Simulation summary

Q: What does TASK on r²SCAN geometries give for bismuth-doped SiGe (F-43m) with a dopant concentration of 3.7×10²⁰ atoms/cm³ (1.56% of the silicon replaced) (ordered alloy, periodic array of neutral dopants, at the undoped r2SCAN lattice, no spin-orbit coupling) (remark: not checked against measurements)?
A: The E_F − E_C is 0.117 eV.

Task: estimate the harmonic transition-state theory on r²SCAN+rVV10//rev-vdW-DF2 result for the reaction CH3C* → CH3* + C* on Si-terminated HfSi(210) (axes b < c < a) (remark: the same calculation in rev-vdW-DF2 missed its lab check on barriers; the surface itself rearranges).
Answer: common logarithm of the rate constant of the back reaction in s⁻¹ per site, at 300 °C and unit coverages 6.2

Q: What does LAK on r²SCAN geometries give for an O atom (bonded to 4 In at 2.11 to 2.32 Å) in amorphous In-Ga-Zn oxide (In:Ga:Zn = 4:1:1) (defect-free, quenched sample 1) (remark: such values missed their lab check; a learned potential made the glass)?
A: The ¹⁷O quadrupolar coupling constant C_Q is 2.45 MHz.

Task: estimate the r²SCAN+rVV10 result for free-standing wz-ZnO(101̄0) (bulk space group P6_3mc, thickness of 2 cation layers) (bare) (remark: not checked against measurements; the film left that phase as it relaxed, and what it became depends on the search).
Answer: effective coordination number (ECoN) of cation layer 1, counted from the surface (average of the two surfaces) 3.3

Task: estimate the HSE06 on r²SCAN geometries result for an H atom (neighbours Ga at 1.61 Å (which has 3 O), In at 1.98 Å (5 O); nearest O at 2.70 and 2.77 Å) at an O vacancy holding two H (charge 0; as two H on metals; the missing O was bonded to 1 In and 2 Ga; nearest metals Ga at 1.8 Å, In at 2.2 Å, Ga at 2.5 Å, Ga at 2.9 Å and Ga at 3.5 Å) in In-Ga-O in the amorphous phase (In:Ga at. ratio 3:1) (remark: such values missed their lab check, which had only other elements; a learned potential made the glass).
Answer: C_Q (e²qQ/h) of ²H 0.073 MHz and η (EFG) 0.30

Task: estimate the rev-vdW-DF2 result for the band of the Ga-O stretch of OH bonded to Ga (mixed with the antisymmetric Ga-O stretch of OH bonded to two Ga; the 2nd highest in wavenumber of 3 such; 2 modes per cell) on hydroxylated β-Ga₂O₃(010) surface with 5.8 terminal and 5.8 bridging OH groups per nm² (1.4 nm² cell) (remark: not checked against measurements; less sure, as it couples to atoms that were held).
Answer: IR intensity per cell with the field normal to the surface 40 km/mol

Task: estimate the RPBE//rev-vdW-DF2 result for the reaction Ti(N(CH3)2)2Cl2(g) + 11/6 [AlCl3]2(g) + 9/2 H2(g) → Al3Ti(s) + 2/3 AlCl3(g) + 2 CH3NCH2(g) + 11 HCl(g) (remark: this method missed its lab check, putting depositions too far uphill).
Answer: electronic contribution to the reaction energy 14.38 eV, Gibbs reaction energy at 200 °C, all gases at 1 bar each 9.64 eV, Gibbs reaction energy at 300 °C, all gases at 1 bar each 8.74 eV and Gibbs reaction energy at 400 °C, all gases at 1 bar each 7.85 eV

Q: What does DFT-r2SCAN give for a Zn atom (neighbours O at 1.89, 1.93 and 1.99 Å; H at 1.66 Å; nearest metal Zn at 2.95 Å; 1.66 Å from the defect) at interstitial H (charge -1; as H on metal; nearest metals Zn at 1.7 Å, In at 1.9 Å, Zn at 2.5 Å, Zn at 3.2 Å and In at 3.3 Å) in amorphous In-Zn oxide (In:Zn = 1:1) (remark: not checked against measurements; a learned potential made the glass; usually not the lowest form at this charge; without the cell's charged background, about 0.2 eV higher per unit of positive charge; with the core hole its sign may differ)?
A: The initial-state Zn 1s core-level binding energy shift relative to the Zn average in the defect-free film is 0.14 eV and the Zn 1s binding energy shift without final-state effects, relative to the same atom in the absence of the defect is 0.53 eV.

Task: estimate the HSE06 on r²SCAN geometries result for InAs (F-43m) with Ge on 3.12% of the As sites (5.6×10²⁰ cm⁻³) (periodic array of neutral dopants, at the undoped r2SCAN+rVV10 lattice, no spin-orbit coupling) (remark: not checked against measurements).
Answer: no. of itinerant holes per dopant atom 1 and calculated intrinsic band gap of the host material 0.385 eV

Task: estimate the RPBE result for Ti [#194] (in shear on (10-10) along [-12-10], other stresses relaxed) (remark: in r2SCAN the structure is unstable, or nearly so, even before it's strained; sensitive to the electronic smearing).
Answer: shear stress (true) at 1.4% applied shear strain 0.63 GPa, shear stress (true) at 3.5% applied shear strain 1.52 GPa, shear stress (true) at 7% applied shear strain 2.79 GPa, shear stress (true) at 8.8% applied shear strain 3.15 GPa, shear stress (true) at 10.5% applied shear strain 3.17 GPa and shear stress (true) at 11.4% applied shear strain 3.12 GPa

Q: What does HSE06 (partly with r²SCAN force constants) + T-matrix and Boltzmann transport give for a Be substitutional on C in 4H-SiC (4H polytype, quasi-cubic (k) C site, charge -2, no free-carrier scattering, 1e20 defects/cm³, averaged over directions) (remark: the same calculation in r2SCAN missed its lab check on dopants that give free carriers; the defect's scattering is probably a little low; the change in the bonds probably reaches beyond the atoms calculated)?
A: The lattice thermal conductivity κ_L at 200 K is 525 W m⁻¹ K⁻¹, the lattice thermal conductivity κ_L at 400 K is 202 W m⁻¹ K⁻¹ and the lattice thermal conductivity κ_L at 600 K is 129 W m⁻¹ K⁻¹.

Q: What does rev-vdW-DF2 give for an ordered monolayer of the amine C6H7N (R-NH2 → RNH2*, R = phenyl) on clean (100) facet of TiN (3.2 molecules per nm², 2 per cell)?
A: The mean number of adsorbate–substrate bonds is 1 per molecule and the avg. bond length, adsorbate N to substrate Ti is 2.34 Å.

Task: estimate the ωB97M-V/SMD//B3LYP-D4 with 12 explicit outer waters result for the aqueous equilibrium [Cu(HO2)(H2O)4]⁺ + HO2⁻ ⇌ [Cu(HO2)2(H2O)3] + H2O (ligand, in any protonation state: peroxide) (remark: this method missed its lab check; the method's mean absolute error on like measurements is 1.8 log units).
Answer: log₁₀ K_bind (25 °C) 4.5 and standard Gibbs free energy of reaction at 25 °C -25.7 kJ/mol

Q: What does rev-vdW-DF2 give for the surface reaction COOH_ads → COH_ads + O_ads on single-crystal Rh(111) (remark: this method missed its lab check)?
A: The E_a from the adsorbed reactant is 1.54 eV.

Q: What does DFT-PBEsol give for the band of the antisymmetric Si-N stretch of NH bonded to two Si (mixed with the bend of NH bonded to two Si; one mode per cell) on amorphous Si3N4 with 4.3 F and 4.3 NH per nm² (1.2 nm² cell) (remark: such values missed their lab check in r2SCAN+rVV10; one small patch, and a learned potential made the glass)?
A: The harmonic frequency is 934 1/cm.

Q: What does BEEF-vdW on rescaled rev-vdW-DF2 geometries give for the NbSi₂(101̄2) slab with one S atom substituted at the Nb site 3.3 Å below its Si-terminated surface (S relaxes off the site) (remark: the same calculation in rev-vdW-DF2 missed its lab check on pure metals; metastable, as a structure with a displaced host atom lies lower)?
A: The substitution energy of S for Nb (S referenced to gas-phase H₂S minus H₂, Nb to solid Nb) is 3.86 eV and the E_seg (vs. equivalent site 4.1 Å deep, negative when this site is preferred) is -0.39 eV.

Q: What does optB88-vdW//r²SCAN+rVV10 give for the reaction WCl5 → WCl4* + Cl* at a full inhibitor layer of acetylacetone (enol) (bound by Hacac → C5H7O2* + ½ H2; 2.7 per nm²) on bare W(110) (1.48 nm² cell) (remark: not checked against measurements)?
A: The reaction energy to the adsorbed products, relative to the separated reactants is -0.14 eV.

Task: estimate the DFT-PBEsol result for N at a substitutional site in diamond (C) (charge +1).
Answer: isotropic on-site force constant of N 37.4 eV/Å²

Q: What does r²SCAN+rVV10 give for a short-circuited Mo(110)/Hf₀.₅Zr₀.₅O₂(001)/Mo(110) capacitor with a polar Pca2_1 film (8 cation planes thick, ordered alloy, bcc Mo strained to fit the film, abrupt single-domain model, polarization counted from cubic fluorite, with 1/2 O removed for each outermost cation at its top interface, polarized away from the top interface) (remark: not checked against measurements)?
A: The P_z(film center)/P_z(bulk) is 101 %.

Q: What does ωB97M-V//ωB97X-D3(BJ) give for the gas-phase dissociative ionization e⁻ + HOI → OH⁺ + I + 2 e⁻ (remark: not checked against measurements)?
A: The 0 K thermochemical threshold energy is 14.91 eV.

Q: What does HSE06-D3(BJ)//r²SCAN+rVV10 with a ωB97M-V cluster correction give for the etch step H(g) → H (on the site's own Si), with the surface's Ge-Si parted (the first reaction of H• near the Si-Ge dimer bond of (*Ge)2(*GeH)SiH; Ge in place of three of the site's Si neighbours) on (2×1) Si(100) with H on every dimer atom, one each (1.18 nm² cell) (remark: not checked against measurements)?
A: The ΔE_rxn (separated reactants → product) is -1.17 eV.

Task: estimate the r²SCAN + T-matrix and Boltzmann transport result for Ni at an interstitial site in zinc-blende InP [#216] (neutral, 1e20 defects/cm³) (remark: this method missed its lab check).
Answer: average phonon-defect scattering rate at 0.5 THz due to force-constant changes only 0.023 ns⁻¹, average phonon-defect scattering rate at 1 THz due to force-constant changes only 0.84 ns⁻¹, average phonon-defect scattering rate at 1.5 THz due to force-constant changes only 24 ns⁻¹, average phonon-defect scattering rate at 2 THz due to force-constant changes only 56 ns⁻¹ and average phonon-defect scattering rate at 3 THz due to force-constant changes only 33 ns⁻¹

Q: What does DFT-r2SCAN give for MnP-type NiSi with W substituted on Si sites at the (110) twin boundary (substituting on the most open Si site, one solute atom per 0.68 nm²) (remark: not checked against measurements)?
A: The bulk-to-segregation-site energy difference for the solute, substitutional in bulk NiSi as reference (negative = exothermic segregation) is -0.30 eV.

Task: estimate the r²SCAN+rVV10 result for the reaction Mg-O + H2O → Mg-OH + H-O of one molecule with one Mg-O bond in non-crystalline CaMgSi₂O₆ (at one 2.02 Å bond picked for a low transition state and for a low product, with the attacked Mg bonded to 5 O, and the leaving O to 1 Si, 1 Mg and 1 Ca at angles of 88° and 118° to the bond) (remark: a learned potential made the glass; other bonds change too; includes a lasting rearrangement of the glass).
Answer: ZPE correction to the energy of the unreacted molecule next to the bond (relative to the free gas and bare glass) 0.08 eV

Task: estimate the r²SCAN+rVV10 result for antipolar orthorhombic (Pbca) Hf0.5Zr0.5O2 with Fe on 18.8% of the cation sites and compensating vacancies on 4.69% of the O sites (stress-free, one quasi-random Hf13Zr13Fe6O61 cell).
Answer: effective coordination number of O 3.3 and mean bond length at O sites 2.104 Å

Q: What does r²SCAN+rVV10 give for the band of the antisymmetric Si-C stretch of CH3 bonded to Si (mixed with the skeletal bend at Si bonded to two C and two O; rock of CH3 bonded to Si; one mode per cell) at the reacting site after the step O-H* + O-SiMe2(NMe2)* → (O)2SiMe2* + HNMe2 (earlier: SiMe2(NMe2)2 binds at O-H and loses NMe2 as HNMe2) on amorphous SiO₂ surface model (OH coverage = 4.1 nm⁻²) (1.5 nm² cell) (remark: such values missed their lab check in r2SCAN+rVV10; one small patch, and a learned potential made the glass; the product may have lower forms)?
A: The harmonic frequency is 827 1/cm.

Task: estimate the optB88-vdW//rev-vdW-DF2 result for the reaction Ru(EtCp)(dmpd)* → Ru(CH3C(CH2)CHC(CH2)CH2)(EtCp)* + H* on Ru(10-15) (dmpd: 2,4-dimethylpentadienyl) (remark: this method puts whole depositions too far uphill).
Answer: reaction energy for separately adsorbed reactants and products -1.24 eV

Q: What does r²SCAN+rVV10 give for one Sn atom on free-standing monolayer h-BN with a 21.8° tilt boundary of pentagons and heptagons, with N-N bonds (where it lands from below)?
A: The net Bader charge of Sn is 1.23 e, the Hirshfeld atomic spin moment, Sn is 0.00 μ_B, the net magnetic moment (spin) is 0 μ_B and the minimum Sn–N separation is 2.06 Å.

Q: What does r²SCAN with spin–orbit coupling + Boltzmann transport give for half-Heusler MgAuSn (remark: the same calculation in r2SCAN missed its lab check)?
A: The ρ_ph(295 K) is 8.48 μΩ cm, the ρ_ph(373 K) is 10.9 μΩ cm and the ρ_ph(673 K) is 19.8 μΩ cm.

Q: What does TASK on r²SCAN geometries give for β-Ga₂O₃:Zr (C2/m) with [Zr] = 1.6×10²¹ cm⁻³ (4.17% of the Ga sites) (periodic array of neutral dopants, site beside 6 O, at the undoped r2SCAN lattice, site symmetry m, no spin-orbit coupling) (remark: not checked against measurements)?
A: The rms electron–defect scattering matrix element of the dopant multiplied by supercell volume Ω, for q = 0.67 Å⁻¹ at 1.21 eV from the conduction band edge is 6 eV Å³.

Q: What does r²SCAN on r²SCAN+rVV10 geometries give for a C atom (bonded to 3 H and Si; one of 3 alike) of intact adsorbed SiMe3Cl on bare monoclinic ZrO2(-111) (coverage 0.75 per nm²) (remark: at best metastable, as a reacted form is lower)?
A: The Q_Bader of C (ground state) is -0.72 e, the q_Bader(C) with the core hole (hole charge included) is -1.39 e, the Bader electrons gained by the adsorbate upon core-hole creation (overestimates the charge transfer) is 0.08 and the spread of the C 1s initial-state shifts across like atoms (highest minus lowest) is 0.30 eV.

Task: estimate the harmonic transition-state theory on optB88-vdW//rev-vdW-DF2 result for the reaction cyclo[CCCHCHCHCH]* → CHCHCHCCCH* on Si-terminated hexagonal MoSi2(10-11) (remark: the same calculation in rev-vdW-DF2 missed its lab check on barriers).
Answer: log10(k_1/s⁻¹), forward step, T = 200 °C -6.8, log10(k_1/s⁻¹), forward step, T = 300 °C -3.4, log10(k_1/s⁻¹), forward step, T = 400 °C -1.0 and log10 of the reverse rate constant in s⁻¹ at 300 °C 2.9